Computed values

film of B3 AlSb (110) on trigonal ZrS2 (0001) by r2SCAN+rVV10 → interface separation energy 0.199 J/m2, shortest distance across the interface 2.34 Å, interfacial dipole -0.819 eV
Fm-3m LiBr(100) on Pm-3m SrZrO3(100) by r2SCAN+rVV10 → interface separation energy 0.837 J/m2, shortest distance across the interface 1.82 Å, interfacial dipole 2.08 eV
film of cubic V3Sb (100) on orthorhombic GeS (100), coincidence cell 2 by r2SCAN+rVV10 (remark: this method failed a lab check: work of separation) → interface separation energy 2.24 J/m2
film of hexagonal Sr (10-10) on cubic CdS (111)A by r2SCAN+rVV10 (remark: this method failed a lab check: work of separation) → interface separation energy 1.92 J/m2
film of hexagonal TaSi2 (0001) on β-DyH2 (111) by r2SCAN+rVV10 → interface separation energy 2.52 J/m2, shortest distance across the interface 1.93 Å, contact potential difference Φ(TaSi2) − Φ(DyH2) 1.40 eV
film of hexagonal MoP (10-10) on cubic Mg2Ge (111) by r2SCAN+rVV10 (remark: this method failed a lab check: work of separation) → interface separation energy 1.15 J/m2
film of orthorhombic ScSi (111) on cubic LuNiSb (110) by r2SCAN+rVV10 (remark: this method failed a lab check: work of separation) → interface separation energy 2.07 J/m2
I41/amd ZrSiO4(100) on Pnma Ca2GeO4(101) by r2SCAN+rVV10 → interface separation energy 1.71 J/m2, shortest distance across the interface 2.02 Å, interfacial dipole 3.18 eV
film of CsCl-type PrMg (100) on fcc Cu (100) by r2SCAN+rVV10 → interface separation energy 2.33 J/m2, shortest distance across the interface 2.78 Å, contact potential difference Φ(PrMg) − Φ(Cu) -1.99 eV
film of orthorhombic Y3Ge5 (011) on face-centered cubic Pd (100) by r2SCAN+rVV10 → interface separation energy 3.69 J/m2, shortest distance across the interface 2.43 Å, contact potential difference Φ(Y3Ge5) − Φ(Pd) -0.944 eV
film of cubic V3Sb (110) on monoclinic As2Se3 (010) by r2SCAN+rVV10 (remark: this method failed a lab check: work of separation) → interface separation energy 4.28 J/m2
film of hexagonal Mg (0001) on cubic Rb2Se (110), coincidence cell 3 by r2SCAN+rVV10 (remark: this method failed a lab check: work of separation) → interface separation energy 0.455 J/m2
film of face-centered cubic Al (111) on tetragonal Ta2Se (001) by r2SCAN+rVV10 → interface separation energy 0.578 J/m2, shortest distance across the interface 2.90 Å, contact potential difference Φ(Al) − Φ(Ta2Se) 0.351 eV
Pm-3m ThTe(110) on P63mc InN(10-10) by r2SCAN+rVV10 (remark: this method failed a lab check: work of separation) → interface separation energy 2.25 J/m2
film of tetragonal In2S3 (001) on orthorhombic CdP2 (100) by r2SCAN+rVV10 → interface separation energy 0.534 J/m2, shortest distance across the interface 2.60 Å, interfacial dipole 0.321 eV
P63/mmc CuAlO2(10-10) on P4mm BaTiO3(100) by r2SCAN+rVV10 → interface separation energy 0.994 J/m2, shortest distance across the interface 1.89 Å, interfacial dipole 0.482 eV
Pm-3m TmAu(100) on Cmc21 SrBi2Ta2O9(100) by r2SCAN+rVV10 (remark: this method failed a lab check: work of separation) → interface separation energy 4.31 J/m2
film of rhombohedral Ga3PO7 (11-20) on monoclinic La2SiO5 (010) by r2SCAN+rVV10 → interface separation energy 1.74 J/m2, shortest distance across the interface 1.76 Å, interfacial dipole 0.709 eV
film of cubic CdSe (100) on tetragonal BaTiO3 (100) by r2SCAN+rVV10 → interface separation energy 0.636 J/m2, shortest distance across the interface 2.30 Å, interfacial dipole 0.739 eV
film of cubic CoSi (110) on monoclinic MoO2 (10-1) by r2SCAN+rVV10 → interface separation energy 1.54 J/m2, shortest distance across the interface 1.67 Å, contact potential difference Φ(CoSi) − Φ(MoO2) 0.263 eV
film of tetragonal Y2BiO2 (001) on B1 LiF (100) by r2SCAN+rVV10 (remark: this method failed a lab check: work of separation) → interface separation energy 0.206 J/m2
P213 CoSi(110) on I-42d ZnSiAs2(110) by r2SCAN+rVV10 (remark: this method failed a lab check: work of separation) → interface separation energy 1.57 J/m2
film of hexagonal ZnO (10-10) on cubic BeS (110) by r2SCAN+rVV10 → interface separation energy 0.970 J/m2, shortest distance across the interface 1.53 Å, interfacial dipole -0.515 eV
film of 3C-Ag (111) on C11b TaNi2 (110) by r2SCAN+rVV10 → interface separation energy 2.88 J/m2, shortest distance across the interface 2.56 Å, contact potential difference Φ(Ag) − Φ(TaNi2) -0.455 eV
film of bct In (101) on rhombohedral Ni3S2 (10-11) by r2SCAN+rVV10 → interface separation energy 1.23 J/m2, shortest distance across the interface 2.67 Å, contact potential difference Φ(In) − Φ(Ni3S2) -0.672 eV
P63/mmc NiSb(10-10) on Fm-3m Au(111) by r2SCAN+rVV10 → interface separation energy 1.50 J/m2, shortest distance across the interface 2.66 Å, contact potential difference Φ(NiSb) − Φ(Au) -0.504 eV
bilayer CoPtTe4 by r2SCAN+rVV10 (remark: this method failed a lab check: work of separation) → separation work 0.704 J/m2
film of cubic PtAl (100) on cubic PdCu3 (110) by r2SCAN+rVV10 → interface separation energy 2.88 J/m2, shortest distance across the interface 2.34 Å, contact potential difference Φ(PtAl) − Φ(PdCu3) 0.161 eV
film of cubic ScAs (100) on tetragonal PdSe (001) by r2SCAN+rVV10 (remark: this method failed a lab check: work of separation) → interface separation energy 1.27 J/m2
film of face-centered cubic Pt (100) on tetragonal BiOF (001) by r2SCAN+rVV10 (remark: this method failed a lab check: work of separation) → interface separation energy 0.806 J/m2
P6222 NbGe2(10-10) on P4/nmm LaOF(100) by r2SCAN+rVV10 (remark: this method failed a lab check: work of separation) → interface separation energy 1.22 J/m2
film of hexagonal Ti2AlC (0001) on cubic YIr2 (111) by r2SCAN+rVV10 → interface separation energy 4.13 J/m2, shortest distance across the interface 2.60 Å, contact potential difference Φ(Ti2AlC) − Φ(YIr2) 1.30 eV